Computed values

With HSE, we obtain for PtGe2 (Fm-3m) a lowest optical phonon frequency at Γ (imaginary shown as negative) of 166.9 cm-1. With HSE, we obtain for Mo5Pt3 (Cmmm) a lowest optical phonon frequency at Γ (imaginary shown as negative) of 94.47 cm-1. Calculations on CsCuSe (Cmcm) with LDA yield a lowest optical phonon frequency at Γ (imaginary shown as negative) of 21.53 cm-1. Calculations on AgCaAsS4 (I-4) with r²SCAN yield a lowest optical phonon frequency at Γ (imaginary shown as negative) of 46.78 cm-1, a mean electronic dielectric constant ε_∞ of 5.301, a directionally averaged long-wavelength refractive index of 2.302 and an extraordinary minus ordinary refractive index of -0.215. Calculations on PdCuAl2 (P4/mmm) with GGA-PBEsol yield a lowest optical phonon frequency at Γ (imaginary shown as negative) of 80.95 cm-1. With MACE-MPA-0 (machine-learned potential), we obtain for chalcopyrite AgGaSe2 a lowest optical phonon frequency at Γ (imaginary shown as negative) of 26.84 cm-1. With HSE, we obtain for EuIn2O4I (P4/mmm) a lowest optical phonon frequency at Γ (imaginary shown as negative) of -63.39 cm-1. Calculations on W2OF8 (C2/m) ((001) biaxial strain, ε = +3.6%) with r²SCAN+rVV10 yield a lowest optical phonon frequency at Γ (imaginary shown as negative) of 21.43 cm-1. With r²SCAN, we obtain for Ga3Al2As3P2 (Cm) (shear strain of +2.25% between the [001] and [010] directions) a lowest optical phonon frequency at Γ (imaginary shown as negative) of 74.56 cm-1. With GGA-PBEsol, we obtain for PdPt2Sb2 (R-3m) (+2% [1-100] uniaxial strain) a lowest optical phonon frequency at Γ (imaginary shown as negative) of 70.96 cm-1. Calculations on BaSr2Al3Sn3H3 (R3) with MACE-MPA-0 (machine-learned potential) yield a lowest optical phonon frequency at Γ (imaginary shown as negative) of 74.15 cm-1. With r²SCAN, we obtain for CrFe4Ni (F-43m) a lowest optical phonon frequency at Γ (imaginary shown as negative) of 80.69 cm-1.